Task: estimate the r2SCAN meta-GGA result for a neutral H interstitial in NaAg2 (Fd-3m) (24-atom cell).
Answer: largest displacement of a host atom 0.088 Å